First-principles data

When the etch step *AlF3 + *O + HF(g) + HF(g) → *AlF3-F + *O-H + HF(g) (HF splitting its H-F bond over AlF3 and O, with a second HF as the proton's relay) on fluorinated α-Al2O3(0001), with 15.3 bridging F per nm² (lateral cell area of 1.37 nm²) is calculated with r2SCAN+rVV10, the Al-F separation at the saddle point (bond formed in the reaction) is 1.89 Å, the F-H separation at the saddle point (bond formed in the reaction) is 1.17 Å, the O-H separation at the saddle point (bond formed in the reaction) is 1.22 Å, the r‡(F-H), shorter of two cleaved bonds is 1.13 Å, the F-H distance at the transition state, a bond that the reaction breaks, longer of two is 1.25 Å and the lower-bound estimate of the imaginary harmonic frequency at the transition state is 1121 cm^-1.